## Al2TeSe4 (I4/m), neutral Se_Te, vs. pure elements, 28 atoms/cell
r²SCAN-L results
E_form: 0.42 eV

## MgZr3 intermetallic (P4/mmm), neutral Mg_Zr (next to 12 Zr), supercell size: 36 atoms, chemical potential limit: Mg-rich
mBEEF results
remark: doubtful: it includes the strain energy of another functional's geometry
E_form: 0.29 eV

## NbMnAu2 (P4/mmm), neutral B interstitial, 32-atom cell, from the pure elements
BEEF-vdW results
remark: doubtful: it includes the strain energy of another functional's geometry
E_form: 1.55 eV

## Ga2In3PAs4 (Cm), neutral Ga_As (site 2 of 4), vs. pure elements, 30 atoms/cell
r²SCAN+D3(BJ) results
remark: doubtful
E_form: 2.20 eV

## magnesium cadmium zinc oxide (MgCdZnO3) (P63mc), neutral Vac_O (next to 1 Mg and 3 Zn), vs. pure elements, 48 atoms/cell
SCAN+rVV10 results
remark: doubtful: it includes the strain energy of another functional's geometry
E_form: 5.06 eV

## Al3In5As6Sb2 (P1), neutral Sb_In (site 5 of 5), vs. pure elements, 32 atoms/cell
DFT-HSE06 results
remark: doubtful: it includes the strain energy of another functional's geometry
E_form: 2.16 eV

## bismuth chromium fluoride (BiCrF6) (R-3), neutral Cr_i, vs. pure elements, 32 atoms/cell
DFT-r2SCAN results
remark: doubtful
E_form: 1.81 eV

## yttrium tantalum germanide (YTaGe) (I4/mmm), neutral Vac_Ta, vs. pure elements, 30 atoms/cell
WC results
remark: doubtful: it includes the strain energy of another functional's geometry
E_form: 2.28 eV